First-principles data

MgHg3Te4 (Amm2) / hybrid DFT (HSE06) / theoretical band gap: 0.50 eV
InGa7Te2Se6 (P3m1), at 4 GPa / r²SCAN+D3(BJ) / cell length a: 3.774 angstrom / c-axis lattice parameter: 31.20 angstrom / calculated density: 5.746 g/cm^3 / average nearest-neighbor distance ⟨d_NN⟩: 2.459 angstrom / min. Te–1NN distance: 2.571 angstrom / d_max from Te to its first coordination shell: 2.728 angstrom